amorphous InGaZnO_x (In/Ga/Zn molar ratio 2/3/1), O atom (bonded to 4 In; 3.87 Å from the defect) at an O vacancy (charge 0; the missing O was bonded to 2 In, 1 Ga and 1 Zn; nearest metals Zn at 1.4 Å, In at 1.8 Å, In at 2.3 Å, Ga at 2.7 Å and Ga at 3.8 Å) by r²SCAN (remark: such values missed their lab check; a learned potential made the glass; the sign means little, as η is near 1) → ¹⁷O quadrupole coupling C_Q (eQV_zz/h) 2.80 MHz, electric field gradient asymmetry parameter 0.96
originally adsorbate-free NiSi(010) (space group setting Pnma, shortest cell edge b) after an uptake of 14.2 S atoms/nm², surface unit cell of 1.13 nm² by r2SCAN+rVV10 (remark: a rebuilt layer, which a real surface needn't reach; the starting surface has a lower form) → ⟨q_Bader⟩ before modification, lifted surface Si bonded to 4 added S 0.29 e, average Bader charge after modification on lifted surface Si bonded to 4 added S 2.73 e
alpha-quartz silica (P3_221, #154), substitutional Mg impurity at the Si site neighboring K in an interstitial position, charge 0, spin 1/2, about C1 symmetry, nucleus: K with 9 O at 2.43 to 3.07 Å and 1 Mg at 2.78 Å, part of the defect, 4.28 Å from the atom with the most spin by r2SCAN on HSE06 geometries (remark: HSE06, which gave the structure, may spread the hole too far) → ³⁹K nuclear quadrupole coupling constant (NQCC), eQV_zz/h -3.13 MHz, N↑ − N↓ in the atom's Voronoi cell 0.006 electrons
amorphous SiOCN with 11% H (modelled as Si40O40N18C10H14), reaction Si-O + HBr → Si-Br + H-O of one molecule with one Si-O bond, at one 1.61 Å bond picked as typical, with the attacked Si bonded to 2 O, 1 N and 1 C, and the leaving O to 2 Si at an angle of 152° to the bond by r2SCAN on r2SCAN+rVV10 geometries (remark: not checked against measurements; the glass is a bond-switching model) → pre-reactive complex energy relative to the separated reactants (free molecule and empty glass) -0.20 eV